| formula | system | method | remark | stable charge state across the a-InGa₃Zn₂O₈ band gap [e] |
|---|---|---|---|---|
| Sn on Ga's site near the interface of amorphous HfO2 on amorphous InGa3Zn2O8 | 2.6 Å into the amorphous InGa3Zn2O8 from interface 1 | TASK | one site in one model; shallow levels aren't counted | 1 |
| near-interfacial V_O defect with one Cl atom added, a-Al₂O₃ on a-InGa₃Zn₂O₈ | z = 0.3 Å into amorphous InGa₃Zn₂O₈, with z = 0 at interface 1 | r²SCAN | one site in one model; shallow levels aren't counted | 1 |